## a-InGaZnO4 (low density, 5.24 g/cc), O atom (bonded to 1 In, 1 Ga and 1 Zn; 3.53 Å from the defect) at an O vacancy holding two H (charge +2; as one H on metal and a hydroxyl; the missing O was bonded to 2 Ga and 2 Zn; nearest metals Ga at 1.8 Å, Ga at 1.9 Å, Zn at 2.6 Å, Zn at 3.4 Å and Zn at 3.6 Å)
r²SCAN results
remark: such values missed their lab check; a learned potential made the glass; includes a lasting rearrangement of the glass
nuclear quadrupole coupling constant C_Q of ¹⁷O: 4.42 MHz
quadrupole asymmetry parameter η: 0.27